[DFT-HSE06] monoclinic AgInGa4Te2S2Se4 in P2: mass per unit volume = 5.029 g/cm³, average nearest-neighbor distance ⟨d_NN⟩ = 2.449 Å, unit cell dimension a = 5.641 Å, unit cell dimension b = 5.444 Å, length of lattice vector c = 12.22 Å, lattice angle β of the conventional cell = 91.03 deg
[r²SCAN+D3(BJ)] trigonal HfZrS3Te in P3m1, +0.75% biaxial strain in the (0001) plane (remark: without LO-TO splitting): maximum zone-center phonon frequency (no LO-TO splitting) = 327 cm-1
[DFT-PBEsol] monoclinic Cu2ZnSnSe3Te in Cm, +2.4% biaxial strain in the (001) plane, other dimensions held: N(E) within ~0.2 eV of E_F = 0.107 states/eV per atom, strain energy = 10.87 meV atom⁻¹, half-trace of the in-plane stress tensor (compression negative) = 2.862 GPa
[DFT-r2SCAN] MgCdZn2TeS3 in Cm: volume per atom = 24 Å³/atom
[DFT-HSE06] Cd4Al2AsPN8 in Pm (remark: doubtful: it includes the strain energy of another functional's geometry): Cd2AlPN4–Cd2AlAsN4 mixing energy (Pmn21 endmembers as reference) = 5.183 meV atom⁻¹
[rVV10] SeO2 in P42/mbc, -3% biaxial strain in the (001) plane, other dimensions held: theoretical band-gap energy = 3.1 eV
[DFT-HSE06] TiPtZn in P4/nmm: theoretical band-gap energy = 0.0 eV
[r²SCAN+D3(BJ)] tetragonal Ta3RuCd2 in P4/mmm: enthalpy of formation = 0.1 eV/atom